First-principles data

HSE06 ΔSCF on r2SCAN+rVV10 geometries run on SiO2(101) (α-cristobalite, single SiOH: 4.9 nm⁻²), Ga atom (in C6H18ClGaSbSi2; bonded to Cl and Sb, and to 2 O of the surface) of the adsorbed product of the step O-GaCl2* + Sb(SiMe3)3 → O-GaCl(Sb(SiMe3)2)* + SiMe3Cl (earlier: GaCl3 monomer binds at O-H and loses Cl as HCl), surface coverage 0.61 nm⁻² (remark: its lab check passed, but had no case like this; its calibration, in a metal, may not carry over; the product may have lower forms; less sure, as electrons probably drifted into a level that the hole pulls down) finished: EB(Ga 2p3/2) (adsorbate-free surface E_vac = 0, calibrated to one experimental line) = 1123.53 eV
ωB97M-V//r2SCAN+rVV10 run on five-coordinate site of GaF3(01-12), reaction Ga(OiPr)2* + F* + iPrOH(g) → Ga(OiPr)3* + HF(g) at a top Ga atom (originally bonded to 5 F), cell area 2.01 nm² (remark: not checked against measurements; a state is an ion pair, not a neutral adsorbed molecule; a state may be metastable) finished: reaction energy of ligand uptake = 0.35 eV
r2SCAN run on an extra O atom in amorphous Ni50Ta50, in one cell, at the most stable site, with nearby atoms Ta 2.05, Ta 2.06, Ta 2.06, Ta 2.07 Å away (remark: a learned potential made the glass) finished: lowest of the three normal-mode frequencies of oxygen in a rigid host = 415 1/cm, O vibrational frequency (host atoms fixed, middle of three modes) = 457 1/cm, frequency of the highest of three localized O vibrations with the host held fixed = 517 1/cm
ωB97M-V//ωB97X-D3(BJ) run on reactant complex of the gas-phase oxidative addition RhCp(CO) + H2S → RhHCp(SH)(CO), singlet spin state (remark: not checked against measurements) finished: enthalpy at 298 K with respect to the infinitely separated reactants = -125.3 kJ mol⁻¹
HSE06 on r2SCAN+rVV10 geometries run on ZrO2 (polar orthorhombic Pca2₁) doped with Zn on 3.12% of the cation sublattice and charge-balanced by vacancies on 1.56% of O sites, ε = +2% (biaxial), (111) film, Zr31ZnO63 SQS supercell, uniform P reversal, oxygen moving across the cation planes via a Pbcm structure finished: calculated E_gap (at the transition state) = 4.84 eV
PBEsol on HSE06 geometries run on Al2O3 on Al0.25Ga0.75N(0001), N vacancy with added F (charge 0; 0.6 Å into the Al0.25Ga0.75N from the interface at the Ga face (0001) of Al0.25Ga0.75N; nearest its centre are F at 0.0 Å, Al at 1.8 Å and Ga at 1.9 Å) in a stack (remark: atoms' shifts narrowly missed their lab check; one small model of the interface; the glass has partly ordered) finished: defect-induced initial-state N 1s binding-energy shift for one atom 2.7 Å from the defect center (higher-valued of 2 site types at that distance) = 0.10 eV, defect-induced initial-state O 1s core-level shift for one atom 2.8 Å from the defect center = -0.14 eV, defect-induced initial-state Ga 2p core-level shift for one atom 2.8 Å from the defect center = 0.08 eV, defect-induced initial-state Ga 2p core-level shift for one atom 2.9 Å from the defect center = -0.01 eV, defect-induced initial-state Al 2p core-level shift for one atom 3.1 Å from the defect center = -0.04 eV, defect-induced initial-state O 1s core-level shift for one atom 3.2 Å from the defect center = 0.04 eV
optB86b-vdW run on bilayer of GaSe-type Ga2SeTe (Te-Ga-Ga-Se from the bottom) on ZrSe2 in AbC AbbA stacking, stacking notation starts at the bottom, capitals mark anions, common in-plane lattice imposed on the layers (remark: not checked against measurements; rough, as the gap is nearly or fully closed) finished: electrostatic potential jump from the vacuum below to the vacuum above = 21.3 mV, in-plane rigid-layer mode frequency = 15.5 1/cm, interlayer breathing mode frequency in the rigid-layer approximation = 28.2 1/cm
r2SCAN + Kubo-Greenwood on PBEsol geometries run on aluminum [Fm-3m], randomly distributed I_Al substitutional defects, concentration of 2.9 per 100 host sites, no thermal vibrations, isotropic average (remark: many defects may have changed form on relaxing; a cell changed shape, which a film might not allow) finished: residual electrical resistivity = 11.3 μΩ-cm, specific residual resistivity of the defects ρ0/c = 3.9 μΩ cm per % of sites
r2SCAN run on amorphous In-Ga-Zn oxide (In:Ga:Zn = 4:1:1), In atom (bonded to 6 O; 3.49 Å from the defect) at interstitial H (charge -1; as H on metal; nearest metals In at 1.8 Å, In at 3.1 Å, In at 3.4 Å, In at 3.5 Å and In at 3.5 Å) (remark: not checked against measurements; a learned potential made the glass; usually not the lowest form at this charge; without the cell's charged background, about 0.2 eV higher per unit of positive charge; with the core hole its sign may differ) finished: initial-state In 1s binding energy relative to the average for indium in the defect-free film = -0.09 eV, initial-state In 1s core-level binding energy shift relative to the same atom in the defect-free structure = -0.03 eV
PBEsol on r2SCAN geometries run on TiSi2 [Cmcm], Re migration by the interstitial mechanism, axes a < c < b (remark: not checked against measurements) finished: energy barrier for migration parallel to [100] = 2.98 eV, barrier to migration parallel to the (010) plane = 2.98 eV, upper bound on the barrier to 3D long-range migration, Em = 4.00 eV, highest saddle-point energy along the Re diffusion path relative to bulk Re = 6.01 eV
PBEsol run on germanium diffusion in bulk face-centered cubic iridium (remark: the same calculation in r2SCAN missed its lab check) finished: migration energy of the substitutional germanium–iridium vacancy complex = 2.32 eV
LDA run on P21/c monoclinic phase of HfO2 with Y dopants at 6.25% of cation sites and charge-neutralizing O vacancies at 1.56% of sites, in-plane lattice fixed to the polar phase's (111) plane at +3% biaxial strain, most stable orientation of this phase, one Hf30Y2O63 special quasirandom structure (remark: not checked against measurements) finished: ΔE relative to the polar Pca2_1 film = -46.5 meV per formula unit
r2SCAN+rVV10 run on unmodified β-Ga2O3(010) surface, reaction Ga* + 3 HCl(g) + 2 N2H4(g) → Ga vacancy holding 3 H + GaCl3(N2H4)2(g) at a top Ga atom (originally bonded to 3 O), cell area 1.37 nm² (remark: not checked against measurements; the surface is metastable, as it has a lower form) finished: overall reaction energy, normalized per atom removed = -6.48 eV
HSE06 on r2SCAN+rVV10 geometries run on ZrO2 (polar orthorhombic Pca2₁) doped with Gd on 12.5% of the cation sublattice and charge-balanced by vacancies on 3.12% of O sites, in-plane lattice fixed to the polar phase's (001) plane at -2% biaxial strain, most stable orientation of this phase, one Zr28Gd4O62 special quasirandom structure (remark: not checked against measurements; 4f levels left out) finished: calculated E_gap (counting any defect levels) = 5.03 eV
LAK on r2SCAN geometries run on indium gallium oxide (amorphous, 1 In per 5 Ga), H atom (of a hydroxyl; nearest O at 0.984 and 1.70 Å; its O has Ga at 1.98 Å (which has 5 O), In at 2.11 Å (4 O)) at interstitial H (charge -1; as a hydroxyl; nearest metals Ga at 2.4 Å, In at 2.6 Å, Ga at 2.6 Å, Ga at 2.9 Å and In at 3.2 Å) (remark: such values missed their lab check, which had only other elements; a learned potential made the glass; metals trap two of the electrons, and in HSE06 such forms are almost never as stable as charge +1; includes a lasting rearrangement of the glass) finished: ²H quadrupole coupling C_Q (eQV_zz/h) = 0.228 MHz, quadrupolar asymmetry parameter ηQ = 0.08
HSE06 run on C interstitial near the SiO2/4H-SiC(11-20) interface, 4.6 Å into the amorphous SiO2 from interface 2, bonded to 1 O + 1 Si at charge +2, bonded to 1 O + 2 Si at charge -2, Fermi level at the VBM of 4H-SiC, against graphite (remark: one site in one model; includes a wider rearrangement of the stack; its rebonding leaves an atom further out short of a bond; not converged with the cell's size; not checked against measurements) finished: formation energy (q = +2) = 2.64 eV
r2SCAN ΔSCF run on indium zinc oxide (amorphous, 5 In per 1 Zn), In atom (with a share of the trapped electrons; neighbours O at 2.12, 2.14, 2.17 and 2.19 Å; nearest metal In at 3.05 Å; 2.12 Å from the defect) at an O vacancy (charge 0; the missing O was bonded to 2 In and 1 Zn; nearest metals In at 1.2 Å, In at 2.1 Å, Zn at 2.2 Å, Zn at 3.1 Å and In at 3.4 Å) (remark: not checked against measurements; a learned potential made the glass) finished: In 3d core-level binding energy shift relative to the In average in the defect-free film = -0.16 eV
HSE06 run on Ga3AlP4 [P-43m], Li-for-Ga substitution (Li_Ga), alloy with ordered site occupancies (remark: may be too deep) finished: ZPL energy for electron capture by the -1 charge state = 1.61 eV, reorganisation energy λ for electron capture by a centre of charge -1 = 0.37 eV, average phonon energy ⟨ħω⟩ for electron trapping at a defect of charge -1 = 35 meV, lower bound on the HR factor for electron capture at charge -1 = 10.8, classical energy barrier to non-radiative electron capture by the defect in charge state -1 = 1.04 eV, Eem (radiative e⁻ capture, initial charge -1) = 1.24 eV
PBEsol on HSE06 geometries run on diamond cubic silicon, Li–Zn defect pair (Li_i–Zn_Si), charge 0, spin 1/2, about C1 symmetry, nucleus: Si with 3 Si at 2.33 to 2.37 Å, 1 Zn at 2.50 Å and 1 Li at 2.68 Å, with the most spin (remark: probably depends on the cell's size) finished: spin density integrated over the atom's Voronoi cell = 0.109 electrons
HSE06+D3(BJ) run on O vacancy near the interface of amorphous Al2O3 on one-layer WSe2, 3.8 Å deep in the a-Al2O3 layer measured from interface 2, bonded to 3 Al (remark: one site in one model) finished: net spin magnetic moment in charge state +2 = 0.00 Bohr magnetons, shortest Al···Al separation across the vacancy, charge state +2 = 3.28 Å
r2SCAN run on P21/c monoclinic phase of ZrO2 with Ho dopants at 12.5% of cation sites and charge-neutralizing O vacancies at 3.12% of sites, no applied stress, one SQS realization with cell contents Zr28Ho4O62 finished: direction-averaged clamped-strain static permittivity = 19.8, smallest principal component of the clamped static dielectric tensor = 17.1, intermediate principal static dielectric constant at constant strain = 20.3, highest principal static relative permittivity at constant strain = 22.0
harmonic transition-state theory on RPBE//rev-vdW-DF2 run on the reaction AlCl4* → AlCl3* + Cl* on Al/Cu-terminated θ-CuAl2(101) finished: log₁₀ of the forward rate constant kf (s⁻¹) at 200 °C = 9.2, log₁₀ of the forward rate constant kf (s⁻¹) at 300 °C = 9.7, log₁₀ of the forward rate constant kf (s⁻¹) at 400 °C = 10.1, log10 of the backward rate constant in site⁻¹ s⁻¹ at 300 °C and unit coverages = 5.2
LDA on r2SCAN+rVV10 geometries run on (001)-oriented polar orthorhombic Hf0.5Zr0.5O2 (space group Pca2_1) between short-circuited titanium-terminated TiN(111) electrodes, 8 cation planes thick, ordered alloy, rock-salt TiN strained to fit the film, abrupt single-domain model, polarization counted from cubic fluorite, with V in place of all the outermost cations and 1/2 O added for each outermost cation at its top interface, polarized away from the top interface (remark: not checked against measurements; some inner layers became distorted; sensitive to spin) finished: Ez in the film (+z along the out-of-plane polarization) = -8.4 MV/cm
r2SCAN run on silicon carbide (0001) surface [P6_3mc], 6H stacking, 30.2 Å asymmetric slab relaxed in (1×1) periodicity, split at a 1.89 Å interlayer spacing, one Si-terminated and one C-terminated surface (remark: may depend on the slab's thickness) finished: WF (on the side cut with Si outermost) = 5.21 eV, WF (on the side cut with C outermost) = 4.78 eV